Calculated properties

formula	space group	functional	states at the Fermi level [per eV per atom]
La4SiSb2	I-42d	r2SCAN+rVV10	0.93
SrAu6Al	P4/mmm	r²SCAN	0.42
Sr2NiSbO6	C2/m	r2SCAN+U	0.021
SnNb3S6	P63/mcm	r²SCAN	0.29